DFT results

monoclinic Sn2Mg2As3P (space group C2, #5), point defect V_As, Wyckoff position 2a (0, 0.26, 0) by r2SCAN+rVV10 with HSE06 band edges => free-to-bound emission linewidth at 300 K (hole capture in charge state -1) 0.27 eV
tetragonal SnCd2SiP4 (space group I-4, #82), point defect Si_Sn, at the allowed chemical potentials that minimize its formation energy by r2SCAN with HSE06 band edges => defect formation energy at the valence band maximum (q = +2) 0.72 eV, defect formation energy at the valence band maximum (q = 0) 0.18 eV
B1 lead monotelluride (210) surface, outermost layer PbTe, subsurface PbTe by r2SCAN+rVV10 => vertical relaxation of surface lead (negative towards the centre of the slab) -0.23 Å, vertical relaxation of surface tellurium (negative towards the centre of the slab) 0.01 Å
orthorhombic PbNiY (101) surface (space group Pnma, #62), outermost layer Y, subsurface PbNiY by r2SCAN => work function φ 3.27 eV